Calculated properties

LaYRuCu (F-43m, #216) by r2SCAN -> shear modulus 24.9 GPa, Young's modulus 68.1 GPa, Poisson ratio 0.37, density 7.55 g/cm³, hydrostatic bulk modulus 85.6 GPa, universal anisotropy index 0.18
Ba2In2O5 (C2/m) by r2SCAN -> energy above hull 65 meV/atom, cohesive energy 4.82 eV/atom, density 6.28 g/cm³
HfNiZnAl (F-43m, #216) by r2SCAN -> interband ε2 (0.5 eV) 0.02, interband ε2 (0.75 eV) 0.60, interband ε2 (1 eV) 14, interband ε2 (1.25 eV) 26, interband ε2 (1.5 eV) 29, interband ε2 (2 eV) 15
CaPtGe (Pnma, #62) by r2SCAN -> width of hyperbolic range 0.00 eV, mean interband ε2 from 800 to 2500 nm 32
TaFe₃ (Fm-3m, #225) by r²SCAN with spin–orbit coupling -> spin magnetisation 1.31 T
Y4AgBiS8 (R3m) by r²SCAN+rVV10 -> bulk modulus 64 GPa
Y₂AlGe (Amm2, #38) by r2SCAN -> calculated band gap 0.00 eV
Ca₄PrO(BO₃)₃ (Cm, #8) by r2SCAN -> electrons per atom (filled shells, Pr 5d) 1.2, band centre from the valence band top (filled shells, Pr 5d) -2.24 eV, electrons per atom (filled shells, B 2p) 1.1, band centre from the valence band top (filled shells, B 2p) -4.14 eV, electrons per atom (filled shells, O 2p) 5.1, band centre from the valence band top (filled shells, O 2p) -2.30 eV
ScZr₅Zn₄ (P4/mmm, #123) by r2SCAN -> bulk modulus 101 GPa
IrCuB (Fdd2, #43) by r2SCAN -> electrons per atom (filled shells, Ir 5d) 7.9, band centre from the Fermi level (filled shells, Ir 5d) -4.12 eV, electrons per atom (filled shells, Cu 3d) 9.7, band centre from the Fermi level (filled shells, Cu 3d) -3.02 eV, electrons per atom (filled shells, B 2p) 2.6, band centre from the Fermi level (filled shells, B 2p) -5.27 eV
HfZrPt₂Cu₂In₂ (P-4m2, #115) by r2SCAN -> nearest neighbours (Cu–In) 2.79 Å, nearest neighbours (Hf–Cu) 2.79 Å, nearest neighbours (Hf–Pt) 2.80 Å, nearest neighbours (Pt–In) 2.80 Å, nearest neighbours (Zr–Pt) 2.83 Å
BaLaMg₆ (Amm2, #38) by r2SCAN -> reflectance (450 nm) 55 %, reflectance (550 nm) 62 %, reflectance (633 nm) 67 %, reflectance (650 nm) 67 %
C₆H₃FeN₂O₅ (C2/c, #15) by r²SCAN+rVV10 -> bulk modulus 31 GPa
Ba2AgUS5 (Cmc21) by r²SCAN+rVV10 -> mean electron mass 13.00 m_e
La₂NiBeI (P-6m2, #187) by r²SCAN+rVV10 -> net spin moment (with spin-orbit coupling) 0.06 μB per formula unit
K2AuBr2Cl2 (Fmmm) by r²SCAN+rVV10 -> volume 30.4 Å³/atom
AcAlPuO6 (P312) by r2SCAN -> hole mass (in the ab plane) 5.1 m_e, hole mass (along c) 7.0 m_e
ZnMn5Cl12 (C2/m) by r²SCAN+U+rVV10 -> volume 22.5 Å³/atom
SrPdSn2 (Cmcm) by r2SCAN -> absorption of a small sphere in water (400 to 700 nm) 22 μm²/μm³, absorption of a small sphere in water (700 to 1350 nm) 9.2 μm²/μm³
CoCuP (P4/nmm, #129) by r2SCAN -> mean Bader basin volume (Co) 9.6 Å³, mean Bader basin volume (Cu) 11.2 Å³, mean Bader basin volume (P) 14.5 Å³
K4OsO4 (I4/m) by r2SCAN -> nearest neighbours (Os–O) 1.90 Å, nearest neighbours (K–O) 2.58 Å
C₈H₁₀CoN₄O₆S₂ (P-1, #2) by r²SCAN+rVV10 -> electron density of states mass 15 m_e, effective density of conduction states at 300 K 1.5e+21 per cm³, distance to the next conduction band of its spin 0.82 eV, distance to the conduction bottom of the other spin 0.97 eV, hole mass 6.9 m_e, hole density of states mass 3.1 m_e
Y₂ZrAlN (P4/mmm, #123) by r2SCAN -> mean Bader charge (Y) 1.47 e, mean Bader charge (Zr) 1.02 e, mean Bader charge (Al) -1.90 e, mean Bader charge (N) -2.06 e
NH4LuCl4 (C2/c) by r²SCAN+rVV10 -> hole mass (at 2° from [10−1]) 1.8 m_e, hole mass (along b) 5.4 m_e, hole mass (at 21° from the normal to the ab plane) 14 m_e
Bi₃InS₆ (R3m, #160) by r²SCAN+rVV10 -> mean Bader basin volume (Bi) 22.0 Å³, mean Bader basin volume (In) 16.5 Å³, mean Bader basin volume (S) 28.3 Å³
La₂AgAl (P4/mmm, #123) by r2SCAN -> electrons per atom (filled shells, Al 3p) 1.9, band centre from the Fermi level (filled shells, Al 3p) -1.38 eV
FeIn(AsO₄)₂ (I-4m2, #119) by r²SCAN+U -> hole mass (in the ab plane) 2.9 m_e, hole mass (along c) 7.8 m_e
KV₂Br₆ (C2/m, #12) by r²SCAN+U+rVV10 -> states at the Fermi level 0.41 per eV per atom
Ni₃Au₅ (Cmmm, #65) by r2SCAN -> states at the Fermi level 0.67 per eV per atom
Ti₃FeNi₂ (P4/mmm, #123) by r2SCAN -> unscreened plasma energy of free electrons 4.73 eV, least unscreened plasma energy over polarisations 3.80 eV, lowest plasmon 15.46 eV, sunlight absorbed by an opaque piece 44 %, daylight through a 10 nm film 25 %, width of hyperbolic range 0.00 eV
Hf2BTe (R-3m) by r2SCAN -> mean Bader charge (Hf) 1.68 e, mean Bader charge (B) -2.22 e, mean Bader charge (Te) -1.14 e
AlCrF₅ (Immm, #71) by r²SCAN+U -> hole mass (along a) 1.5 m_e